{"compound": "ordered In0.25Al0.75P", "space_group": "P-43m, no. 215", "system": "Ta_{In} defect, alloy with ordered site occupancies", "method": "DD-RSH-CAM", "shortest Ta–P separation, defect charge +2 [angstrom]": 2.40, "off-center distance of the Ta dopant, charge state +2 [angstrom]": 0.02, "shortest Ta–P separation, defect charge +1 [angstrom]": 2.42, "off-center distance of the Ta dopant, charge state +1 [angstrom]": 0.02, "shortest Ta–P separation, defect charge 0 [angstrom]": 2.44, "off-center distance of the Ta dopant, charge state 0 [angstrom]": 0.01}